Crystal	Symmetry	Functional	Volume [Å³ per atom]
orthorhombic MgPb2S3	Immm	DFT (r2SCAN)	23.7